DFT results

Fr2VOF5 in I4mm, (100) surface, 9.5 Å film | PET-MAD-S 1.6 (machine-learned potential) | surface energy 0.24 J/m2
Ra2GeO4(001) in I4/mmm, tetragonal, film thickness 13.3 Å | PBEsol | surface energy 0.25 J/m2
Ta2NbWC2(11-20) in P3m1, trigonal, film thickness 6.2 Å | HSE06 (remark: doubtful: it includes the strain energy of another functional's geometry) | surface energy 3.79 J/m2
YCuSb2 in P4/nmm, (100) surface, 10.6 Å film | rev-vdW-DF2 (remark: doubtful: it includes the strain energy of another functional's geometry) | surface energy 0.96 J/m2